| Formula | Symmetry | System | Theory | Remark | Relaxation energy E_rel (electron capture, initial charge 0) [eV] | Mean energy of the phonons coupled to electron capture by a center of charge 0 [meV] | Huang–Rhys factor S (lower bound, electron capture, q = 0) | Classical CC-diagram barrier to nonradiative electron trapping by a defect of charge 0 [eV] | PL band maximum ħω_max for radiative capture of a CBM electron in charge state 0 [eV] | Free-to-bound emission linewidth at 300 K (electron capture in charge state 0) [eV] |
|---|---|---|---|---|---|---|---|---|---|---|
| SiSe2 | I-42d | Al on Si's site | r²SCAN+rVV10 with HSE06 band edges | further charges may be stable | 0.23 | 40 | 5.7 | 6.74 | 2.48 | 0.28 |